| crystal | symmetry | method | electron band mass [m₀] |
|---|---|---|---|
| RbKLi<sub>2</sub>Se<sub>2</sub> | P4mm, #99 | MS1 | 0.31 |